First-principles data

Crystal  Space group  Functional  Result
VTeSe$_{4}$  C2/m  r2SCAN+rVV10  exfoliation energy 19.6 meV Å⁻²; energy per atom required to isolate a layer from the bulk 80 meV/atom; Fermi-level DOS of the isolated layer 0.17 per eV per atom; single-layer band overlap 0.33 eV; monolayer WF 5.54 eV
LiCrP2S6  C2/c  r2SCAN+rVV10  exfoliation energy 14.8 meV Å⁻²; energy per atom required to isolate a layer from the bulk 52 meV/atom; depth of the monolayer valence band maximum below the vacuum level 6.73 eV; electron affinity of the monolayer 4.22 eV
C$_{14}$H$_{14}$CoN$_{2}$O$_{8}$  P$\bar{1}$  r2SCAN+rVV10  exfoliation energy 27.4 meV Å⁻²; energy per atom required to isolate a layer from the bulk 47 meV/atom; depth of the monolayer valence band maximum below the vacuum level 4.07 eV; electron affinity of the monolayer 3.06 eV
NbS$_{3}$  P2$_{1}$/c  r2SCAN+rVV10  exfoliation energy 20.9 meV Å⁻²; energy per atom required to isolate a layer from the bulk 44 meV/atom; depth of the monolayer valence band maximum below the vacuum level 5.12 eV; electron affinity of the monolayer 4.47 eV
Sr$_{2}$RhIrSi$_{2}$  P$\bar{4}$m2  r2SCAN+rVV10  exfoliation energy 54.4 meV Å⁻²; energy per atom required to isolate a layer from the bulk 151 meV/atom; Fermi-level DOS of the isolated layer 0.80 per eV per atom; monolayer WF 2.72 eV; monolayer thickness between outermost atomic centers 5.25 Å
ZrS3  P21/m  r2SCAN+rVV10  exfoliation energy 20.1 meV Å⁻²; energy per atom required to isolate a layer from the bulk 47 meV/atom; depth of the monolayer valence band maximum below the vacuum level 6.31 eV; electron affinity of the monolayer 4.82 eV
Nb$_{2}$Se$_{3}$  P3m1  r2SCAN+rVV10  exfoliation energy 24.7 meV Å⁻²; energy per atom required to isolate a layer from the bulk 51 meV/atom; Fermi-level DOS of the isolated layer 0.38 per eV per atom; work function difference ΔΦ between the two faces of the monolayer 0.19 eV; net magnetic moment of the monolayer 0.29 μB per formula unit
SrCaNiGa  R3m  r2SCAN+rVV10  exfoliation energy 45.2 meV Å⁻²; energy per atom required to isolate a layer from the bulk 170 meV/atom; Fermi-level DOS of the isolated layer 0.94 per eV per atom; work function difference ΔΦ between the two faces of the monolayer 0.25 eV; net magnetic moment of the monolayer 0.36 μB per formula unit
GdCBr  C2/m  r2SCAN+rVV10  exfoliation energy 14.5 meV Å⁻²; energy per atom required to isolate a layer from the bulk 33 meV/atom; Fermi-level DOS of the isolated layer 0.29 per eV per atom; single-layer band overlap 0.38 eV; monolayer WF 4.63 eV
RbAl(NH$_{2}$)$_{4}$  P4/n  r2SCAN+rVV10  exfoliation energy 18.9 meV Å⁻²; energy per atom required to isolate a layer from the bulk 35 meV/atom; depth of the monolayer valence band maximum below the vacuum level 4.43 eV; electron affinity of the monolayer 0.79 eV
C$_{6}$H$_{6}$NNaO$_{3}$S  P2$_{1}$/c  r2SCAN+rVV10  exfoliation energy 10.0 meV Å⁻²; energy per atom required to isolate a layer from the bulk 8 meV/atom; depth of the monolayer valence band maximum below the vacuum level 4.95 eV; electron affinity of the monolayer 1.32 eV
LaBi$_{3}$O$_{4}$I$_{4}$  Amm2  r2SCAN+rVV10  exfoliation energy 17.0 meV Å⁻²; energy per atom required to isolate a layer from the bulk 46 meV/atom; work function difference ΔΦ between the two faces of the monolayer 0.13 eV
LiAlP2S6  C2/c  r2SCAN+rVV10  exfoliation energy 14.3 meV Å⁻²; energy per atom required to isolate a layer from the bulk 50 meV/atom; depth of the monolayer valence band maximum below the vacuum level 6.80 eV; electron affinity of the monolayer 3.50 eV
BiTeSe4  P2/m  r2SCAN+rVV10  exfoliation energy 22.2 meV Å⁻²; energy per atom required to isolate a layer from the bulk 100 meV/atom; exfoliation energy for a more favorable stacking order 22.9 meV Å⁻²; Fermi-level DOS of the isolated layer 0.53 per eV per atom; monolayer WF 5.86 eV
SnTeSe$_{4}$  P2/m  r2SCAN+rVV10  exfoliation energy 17.5 meV Å⁻²; energy per atom required to isolate a layer from the bulk 76 meV/atom; exfoliation energy for a more favorable stacking order 18.3 meV Å⁻²
KLiSnS2  C2/m  r2SCAN+rVV10  exfoliation energy 18.7 meV Å⁻²; energy per atom required to isolate a layer from the bulk 65 meV/atom; depth of the monolayer valence band maximum below the vacuum level 5.05 eV